* β-Si3N4(0001) surface terminated with 6.0 Si-H and 6.0 NH groups per nm², reaction Si-H* + RuO4 → Si-(RuO4·H)*, supercell area of 1.50 nm²: r2SCAN+rVV10 (remark: not checked against measurements) ΔE_rxn (separated reactants → adsorbed products, surface annealed) -3.35 eV
* gas-phase electron-impact dissociative ionization WF4(OH) + e⁻ → F⁺ + WF3(OH) + 2e⁻: B2GP-PLYP-D3(BJ)//ωB97X-D3(BJ) (remark: not checked against measurements) thermodynamic threshold energy at 0 K 22.20 eV